Computed values

Q: What does DFT-LDA give for Rb2TlI3 (No. 71) (remark: doubtful)?
A: The mean electron mass is 0.38 electron masses.

Q: What does vdW-DF3-opt2 give for Rb3AgF4 (Immm)?
A: The mean electron mass is 0.65 electron masses.

Q: What does DFT (PBEsol) give for AgInCl4 (No. 82)?
A: The mean electron mass is 0.51 electron masses.

Q: What does vdW-DF3-opt1 give for ordered SrTe0.75S0.25 (No. 221)?
A: The mean electron mass is 0.35 electron masses.

Task: estimate the TASK result for Ag6TeO6 (No. 148).
Answer: mean electron mass 0.52 electron masses

Task: estimate the BLYP result for Li2GeSe3 (No. 44) (remark: doubtful).
Answer: mean electron mass 0.38 electron masses

Q: What does r2SCAN+rVV10 give for Mg2Zn3Se4Te (No. 160)?
A: The mean electron mass is 0.15 electron masses.

Q: What does HLE17 give for CuAuGa2S4 (I-4)?
A: The mean electron mass is 0.18 electron masses.

Q: What does r2SCAN+D3(BJ) give for InSeS (No. 14)?
A: The mean electron mass is 0.47 electron masses.

Task: estimate the DFT (PBEsol) result for Mg3BN3 (No. 176).
Answer: mean electron mass 0.31 electron masses

Q: What does PBEsol+D3(BJ) give for RbNaMg2Bi2 (No. 99) (remark: doubtful: the gap is so narrow that the bands may be inverted)?
A: The mean electron mass is 0.04 electron masses.

Task: estimate the DFT (PBEsol) result for RbK2TeH (P4/mmm).
Answer: mean electron mass 0.44 electron masses

Q: What does DFT (PBEsol) give for BiInF4 (No. 15)?
A: The mean electron mass is 0.57 electron masses.

Q: What does DFT (r2SCAN) give for LiGaF4 (Cmmm)?
A: The mean electron mass is 0.64 electron masses.

Q: What does HISS give for ordered InSb0.6As0.4 (No. 5)?
A: The mean electron mass is 0.04 electron masses.

Q: What does GLLB-SC give for CdZn2S3 (No. 156) (+1.6% equibiaxial strain in (11-20))?
A: The mean electron mass is 0.19 electron masses.

Task: estimate the DFT-LDA result for ordered Sn0.5Ge0.5S2 (No. 82) (remark: doubtful: it relaxed to a cell whose proportions differ from the given one's by over 8%).
Answer: mean electron mass 0.27 electron masses

Task: estimate the rVV10 result for SnGe2SeTe2 (No. 156).
Answer: mean electron mass 0.24 electron masses

Task: estimate the DFT (r2SCAN) result for BaSrAsBr (No. 160).
Answer: mean electron mass 0.63 electron masses

Task: estimate the DFT (r2SCAN) result for YCuSTe (No. 166) (remark: doubtful).
Answer: mean electron mass 0.59 electron masses

Task: estimate the HISS result for VCuSe2 (No. 186) (remark: doubtful: the run may have ended in a false, metastable or unconverged electronic or spin state).
Answer: mean electron mass 0.37 electron masses

Task: estimate the EV93 result for CuCNTe (No. 160).
Answer: mean electron mass 0.71 electron masses

Q: What does TM give for NaK2F3 (No. 139)?
A: The mean electron mass is 0.55 electron masses.

Q: What does TASK give for Cs3Au2I (No. 71)?
A: The mean electron mass is 0.64 electron masses.